DFT results

Formula  Space group  Case  Method  Remark  Result
cubic diamond (C)  -  gallium substitutional, charge 0, spin 1/2, about C3v symmetry, nucleus: C with 4 C at 1.52 to 1.55 Å, 5.29 Å from the atom with the most spin, mean of 3 alike  PBEsol on HSE06 geometries  -  A_iso(¹³C) 2.34 MHz; anisotropic ¹³C HFC A_aniso (A∥ = A_iso + 2A_aniso) 1.29 MHz; spin-up minus spin-down electron count in the atom's Voronoi cell 0.009 electrons
4H-SiC  -  silicon-site vanadium next to a carbon self-interstitial, 4H polytype, charge 0, spin 1/2, on the quasi-cubic site of Si, about Cs symmetry, nucleus: C with 1 C at 1.34 Å, 2 Si at 1.85 Å and 1 V at 2.04 Å, 2.04 Å from the atom with the most spin  r2SCAN on HSE06 geometries  in a test radical the isotropic part was over 25% off the all-electron value  A_iso(¹³C) -15.4 MHz; anisotropic ¹³C HFC A_aniso (A∥ = A_iso + 2A_aniso) 7.96 MHz
α-Al2O3  R-3c  C on Al's site next to Ca on Al's site, charge -1, spin 1/2, about C1 symmetry, nucleus: C with 3 O at 1.34 to 1.43 Å, part of the defect and with the most spin  hybrid DFT (HSE06)  -  A_iso(¹³C) 694 MHz; anisotropic ¹³C HFC A_aniso (A∥ = A_iso + 2A_aniso) 75.1 MHz; spin-up minus spin-down electron count in the atom's Voronoi cell 0.698 electrons; integrated s spin density inside the atomic PAW sphere 0.101 electrons; p-orbital spin population in the atom's PAW sphere 0.379 electrons
h-BN  P63/mmc  C on B's site next to C on N's site, at the measured lattice, charge +1, spin 1/2, about C2v symmetry, nucleus: C with 1 C at 1.43 Å and 2 B at 1.54 Å, part of the defect and with the most spin  r2SCAN on HSE06 geometries  in a test radical the isotropic part was over 25% off the all-electron value  A_iso(¹³C) 76.3 MHz; anisotropic ¹³C HFC A_aniso (A∥ = A_iso + 2A_aniso) 48.9 MHz
monoclinic ZrO2  P2_1/c  carbon–strontium complex (C_O–Sr_Zr), charge +1, spin 1/2, on the O site with 3 Zr at a mean 2.09 Å, about C1 symmetry, nucleus: C with 2 O at 1.35 to 1.44 Å, 3 Zr at 2.43 to 2.77 Å and 1 Sr at 2.54 Å, part of the defect and with the most spin  DD-PBE0 on HSE06 geometries  this charge is never the stable one  A_iso(¹³C) 97.8 MHz; anisotropic ¹³C HFC A_aniso (A∥ = A_iso + 2A_aniso) 57.7 MHz; spin-up minus spin-down electron count in the atom's Voronoi cell 0.552 electrons